DFT results

compound & symmetry & system & functional & softest optical mode frequency at q = 0 (negative if unstable) [cm-1] \\
\hline
SiGe & P-6m2 & +2.4% biaxial strain in the (10-10) plane & GFN1-xTB (tight binding) & 49.55 \\
Sn$_{7}$SSe$_{3}$Te$_{3}$ & Cm, no. 8 & - & PET-OMat-S (machine-learned potential) & -83.56 \\
Pd$_{2}$Si & Fm-3m, no. 225 & - & DFT (PBEsol) & 192.7 \\
TaTi$_{3}$Ge$_{4}$Si$_{4}$ & C2, no. 5 & - & PET-OMat-S (machine-learned potential) & 89.71 \\